First-principles data

KCrOCl4 (I4) / r2SCAN+U / heat of formation -1.4 eV/atom
Li₅Sc₂Zr₃S₁₀ (P3m1, No. 156) / DFT-r2SCAN / heat of formation -1.8 eV/atom